compound; symmetry; system; theory; remark; result; experimental value
C20H12F2N4O4; #15; biaxial ε_∥ = +1.5%, (100) plane; MACE-MPA-0+D3(BJ) (machine-learned potential); doubtful: it relaxed to a cell whose proportions differ from the given one's by over 8%; "E_strain 0.313 meV per atom; half-trace of the in-plane stress tensor (compression negative) 0.264 GPa"; -
Re2Y2CSi2; #12; -; GGA-PBEsol; -; heat of formation -0.7 eV atom⁻¹; -
TlCuTe2; #115; -; r²SCAN; -; heat of formation -0.2 eV atom⁻¹; TlCuTe2 (phase not stated): formation enthalpy = -72.6 kJ/mol (298 K, EMF)
LuTiNO2; Imma; -; r²SCAN; -; atomic volume 11 Å³ per atom; -
Rb2LiAsF6; Fm-3m; -1.2% uniaxial strain along [001]; HSE; -; "calculated minimum direct band gap 6.264 eV; E_strain 0.131 meV per atom; σ (uniaxial, tension positive) -0.246 GPa"; -
K2Ba2SbBi; #99; -; HSE; -; calculated minimum direct band gap 1.119 eV; -
cesium hexachloroniobate(V); #216; -; GGA-PBEsol; -; "polycrystalline shear modulus in the Voigt-Reuss-Hill approximation 2.07 GPa; Young's modulus (Voigt–Reuss–Hill average) 5.55 GPa; elastic stiffness constant C11 7.46 GPa; elastic stiffness constant C12 4.82 GPa; elastic stiffness constant C44 2.81 GPa"; -
Co7Cu2Ru3; #156; -; GGA-PBEsol; -; "electronic DOS in a window of about ±0.4 eV centered on the Fermi energy 0.999 states/eV per atom; spin polarization near E_F -29.04 %; maximum local spin moment 1.732 Bohr magnetons"; -
TiMg2SiN4; #26; -; r²SCAN; -; total energy with respect to the Pmn21-ordered phase -12.89 meV per atom; -
TaCuTe2; P21/m; -; r²SCAN; -; "crystal density 9.240 g cm⁻³; mean nearest-neighbor separation 2.627 angstrom; cell parameter a 6.727 angstrom; b-axis lattice constant 3.847 angstrom; c-axis length 7.309 angstrom; lattice angle β of the conventional cell 108.3 degrees"; -
Ti3STe5; P3m1; -; rev-vdW-DF2; -; heat of formation -0.8 eV atom⁻¹; -
antimony telluride; #164; +1% [1-100] uniaxial strain; r2SCAN+D3(BJ); -; "E_strain 0.569 meV per atom; σ (uniaxial, tension positive) 0.568 GPa"; -
ZrPtS4; P2/c; -; HSE03+SOC; -; calculated bandgap 1.7 eV; -
Ni2Pt2Pd3Mn3; #99; -; PET-OMat-S (machine-learned potential); -; B_0 156 GPa; -
Nb4Li3NaO12; #229; -; r2SCAN+rVV10; -; heat of formation -2.7 eV atom⁻¹; -
ZrY3O; #221; -; SevenNet-l3i5 (machine-learned potential); without LO-TO splitting; highest optical phonon frequency at Γ 274 cm-1; -